{"compound": "Nb2PtCu", "space_group": "I4/mmm, tetragonal", "method": "N12", "enthalpy of formation [eV/atom]": -0.2}
{"compound": "Ba2SbZnN", "space_group": "P4/mmm, tetragonal", "method": "SevenNet-l3i5 (machine-learned potential)", "enthalpy of formation [eV/atom]": -0.3}
{"compound": "VCu2Zn", "space_group": "P4/mmm, tetragonal", "method": "DFT (r2SCAN)", "enthalpy of formation [eV/atom]": 0.0}
{"compound": "NbMo", "space_group": "Imma, orthorhombic", "method": "RPA@r2SCAN", "enthalpy of formation [eV/atom]": -0.1}
{"compound": "Ca4ClF7", "space_group": "Pm, monoclinic", "method": "BLYP+D3", "enthalpy of formation [eV/atom]": -4.1}
{"compound": "Cs3La3TeS5", "space_group": "Cm, monoclinic", "method": "TM", "enthalpy of formation [eV/atom]": -1.9}
{"compound": "CaTiNi2", "space_group": "P4/mmm, tetragonal", "method": "DFT (PBEsol)", "enthalpy of formation [eV/atom]": -0.2}
{"compound": "PdNiInSn", "space_group": "F-43m, cubic", "method": "mBEEF", "remark": "doubtful: it includes the strain energy of another functional's geometry", "enthalpy of formation [eV/atom]": -0.3}
{"compound": "Ba2SnSbO6", "space_group": "Fm-3m", "method": "DFT (PBEsol)", "enthalpy of formation [eV/atom]": -2.2}
{"compound": "Zr8FeNi3", "space_group": "P422, tetragonal", "method": "LAK", "remark": "doubtful: it includes the strain energy of another functional's geometry", "enthalpy of formation [eV/atom]": -0.1}
{"compound": "CsLiSnBr4Cl2", "space_group": "C2", "method": "rev-vdW-DF2", "enthalpy of formation [eV/atom]": -1.4}
{"compound": "Na2HgS2", "space_group": "I4/mmm", "method": "DFT (r2SCAN)", "enthalpy of formation [eV/atom]": -0.9}